DFT results

Compound & System & Theory & Remark & Trap level E$_t$(0/-1) above E$_V$ of monoclinic HfO$_2$ [eV] \\
\hline
an O vacancy with Mg in place of Hf beside it near the interface of monoclinic HfO2(001) on amorphous SiO2 & 0.7 Å into the monoclinic HfO2 from interface 1 & DFT-r2SCAN & one site in one model; the same calculation in HSE06 missed its lab check & 4.35 \\